crystal & symmetry & functional & result & expt. \\
\hline
cubic TlAgSe & No. 216 & r2SCAN+rVV10 & density 8.55 g/cm³; energy above competing phases 145 meV/atom; cohesive energy 2.90 eV/atom & TlAgSe (TiNiSi type, Pnma): density = 8.93 g/cm³ (X-ray diffraction) \\
rhombohedral HfOS & No. 166 & r2SCAN & density 7.25 g/cm³; energy above competing phases 56 meV/atom & - \\
hexagonal Zr2Nb3Al & No. 194 & r2SCAN & density 6.89 g/cm³; cohesive energy 5.87 eV/atom; states at Fermi level 1.314 per eV per atom & - \\
NaSbF6 & P312 & PBEsol & density 3.50 g/cm³ & - \\
MoPb12S2 & P-3m1 & r2SCAN+rVV10 & density 10.35 g/cm³; energy above competing phases 56 meV/atom; cohesive energy 3.43 eV/atom; states at Fermi level 0.45 per eV per atom & - \\
Ta2Be2Ge & P4/mbm & r2SCAN & density 11.60 g/cm³; cohesive energy 5.65 eV/atom; states at Fermi level 0.515 per eV per atom & - \\
ThW2O8 & I4/m & r2SCAN & density 5.66 g/cm³; energy above competing phases 14 meV/atom & - \\
Cs3PO4 & I-42m & r2SCAN & density 4.47 g/cm³; energy above competing phases 75 meV/atom; cohesive energy 4.37 eV/atom & - \\